Simulation summary

At the r²SCAN ΔSCF level, an interstitial H atom in wurtzite zinc oxide (space group P6₃mc) (charge +1, atom: Zn with 4 O at 1.91 to 2.26 Å and 3 Zn at 2.74 Å, 2.1 Å from the defect) (remark: such values missed their lab check, which had only other elements) shows a Zn 2p core-level shift (CLS) referenced to the ideal bulk crystal of 1.10 eV, an initial-state component of the zinc 2p XPS chemical shift, referenced to the defect-free host of 1.36 eV and a ΔE_B(Zn 2p) due to final-state effects (vs. the pristine host) of -0.26 eV.